Calculated properties

[DFT (PBEsol)] Si3N4 [P31c], α-Si3N4-type structure, in tension along [2-1-10], other stresses relaxed: true tensile stress (at 15% tensile strain) = 43.3 GPa, true tensile stress (at 17.5% tensile strain) = 47.3 GPa, true tensile stress (at 18.1% tensile strain) = 47.2 GPa, true tensile stress (at 18.8% tensile strain) = 46.2 GPa, true tensile stress (at 19.1% tensile strain) = 45.6 GPa, true tensile stress (at 20% tensile strain) = 25.9 GPa
[DFT (PBEsol)] InAs [F-43m], in uniaxial strain normal to (110), lateral lattice held: true tensile stress (at 18% tensile strain) = 10.3 GPa, true tensile stress (at 21% tensile strain) = 10.9 GPa, true tensile stress (at 24% tensile strain) = 11.1 GPa, true tensile stress (at 27% tensile strain) = 11.1 GPa, true tensile stress (at 30% tensile strain) = 10.9 GPa, true tensile stress (at 33% tensile strain) = 10.5 GPa
[DFT (PBEsol)] scandium trialuminide [Pm-3m, no. 221], L12 structure, tension along [100] at a constant pressure of 8 GPa, other stresses relaxed, stress and strain taken relative to the hydrostatic state (remark: past the first instability in r2SCAN): true tensile stress (at 47.5% tensile strain) = 26.3 GPa, true tensile stress (at 50% tensile strain) = 26.2 GPa, true tensile stress (at 52.5% tensile strain) = 26.1 GPa, true tensile stress (at 55% tensile strain) = 25.9 GPa, true tensile stress (at 57.5% tensile strain) = 25.6 GPa
[r2SCAN meta-GGA] ruthenium metal [P6_3/mmc, no. 194], ordered alloy with Be substituting for 1 of 16 Ru atoms, neutral Ru15Be supercell, space group P-6m2, uniaxial tension along [0001], all other stress components relaxed (remark: run without spin, though a magnetic state lies lower at the highest stress): true tensile stress (at 15% tensile strain) = 33.2 GPa, true tensile stress (at 17.5% tensile strain) = 31.4 GPa